tetragonal NiFr2H4 (P42/mnm, #136) / r2SCAN meta-GGA / n-type DOS effective mass 2.5 m_e / effective conduction band density of states (300 K) 9.7e+19 cm^-3 / CB1–CB2 separation 0.03 eV / hole effective mass mh* 19 m_e / density of states effective mass of holes 17 m_e / VB effective density of states at room temperature 1.7e+21 cm^-3
trigonal UTlKBr6 (P-31c, #163) / r2SCAN+U / n-type DOS effective mass 15 m_e / effective conduction band density of states (300 K) 1.5e+21 cm^-3 / ΔE to next CB (same spin) 0.00 eV / energy distance to the bottom of the conduction band of opposite spin 0.98 eV / hole effective mass mh* 6.9 m_e / density of states effective mass of holes 4.3 m_e
triclinic TiRbCs2F6 (P-1, #2) / r2SCAN+U / n-type DOS effective mass 11 m_e / effective conduction band density of states (300 K) 9.5e+20 cm^-3 / ΔE to next CB (same spin) 0.00 eV / energy distance to the bottom of the conduction band of opposite spin 0.64 eV / density of states effective mass of holes 17 m_e / VB effective density of states at room temperature 1.8e+21 cm^-3
monoclinic C14H7N3O6 (P2/c, #13) / r2SCAN+rVV10 / n-type DOS effective mass 3.0 m_e / effective conduction band density of states (300 K) 1.3e+20 cm^-3 / CB1–CB2 separation 0.08 eV / hole effective mass mh* 3.5 m_e / density of states effective mass of holes 5.1 m_e / VB effective density of states at room temperature 2.9e+20 cm^-3
triclinic C11H19NO4 (P1, #1) / r2SCAN+rVV10 / n-type DOS effective mass 5.7 m_e / effective conduction band density of states (300 K) 3.4e+20 cm^-3 / CB1–CB2 separation 0.74 eV / hole effective mass mh* 15 m_e / density of states effective mass of holes 14 m_e / VB effective density of states at room temperature 1.3e+21 cm^-3
CsNpPuCl6 (C2/c) / r2SCAN+rVV10 / n-type DOS effective mass 21 m_e / effective conduction band density of states (300 K) 2.4e+21 cm^-3 / ΔE to next CB (same spin) 0.00 eV / density of states effective mass of holes 18 m_e / VB effective density of states at room temperature 1.9e+21 cm^-3 / separation of the two highest valence bands in the VBM spin channel 0.00 eV
monoclinic Pb3Cs2 (C2/c, #15) / r2SCAN meta-GGA / n-type DOS effective mass 1.8 m_e / effective conduction band density of states (300 K) 5.9e+19 cm^-3 / CB1–CB2 separation 0.55 eV / hole effective mass mh* 0.13 m_e / density of states effective mass of holes 0.90 m_e / VB effective density of states at room temperature 2.1e+19 cm^-3
monoclinic C12H13NO (P21, #4) / r2SCAN+rVV10 / n-type DOS effective mass 2.6 m_e / effective conduction band density of states (300 K) 1e+20 cm^-3 / CB1–CB2 separation 0.31 eV / hole effective mass mh* 3.2 m_e / density of states effective mass of holes 6.9 m_e / VB effective density of states at room temperature 4.6e+20 cm^-3
C19H17NO3 (P-1) / r2SCAN+rVV10 / n-type DOS effective mass 13 m_e / effective conduction band density of states (300 K) 1.2e+21 cm^-3 / CB1–CB2 separation 0.04 eV / hole effective mass mh* 8.0 m_e / density of states effective mass of holes 5.7 m_e / VB effective density of states at room temperature 3.4e+20 cm^-3
monoclinic AmSrLiTeO6 (Pc, #7) / r2SCAN meta-GGA / n-type DOS effective mass 6.2 m_e / effective conduction band density of states (300 K) 3.9e+20 cm^-3 / ΔE to next CB (same spin) 0.00 eV / energy distance to the bottom of the conduction band of opposite spin 1.90 eV / hole effective mass mh* 5.2 m_e / density of states effective mass of holes 2.9 m_e
cubic Ca3BaF8 (Pm-3m, #221) / r2SCAN meta-GGA / n-type DOS effective mass 0.60 m_e / effective conduction band density of states (300 K) 1.2e+19 cm^-3 / CB1–CB2 separation 0.40 eV / hole effective mass mh* 2.6 m_e / density of states effective mass of holes 5.4 m_e / VB effective density of states at room temperature 3.1e+20 cm^-3
triclinic Hf7SrO15 (P-1, #2) / r2SCAN meta-GGA / n-type DOS effective mass 13 m_e / effective conduction band density of states (300 K) 1.2e+21 cm^-3 / CB1–CB2 separation 0.01 eV / hole effective mass mh* 2.4 m_e / density of states effective mass of holes 3.3 m_e / VB effective density of states at room temperature 1.5e+20 cm^-3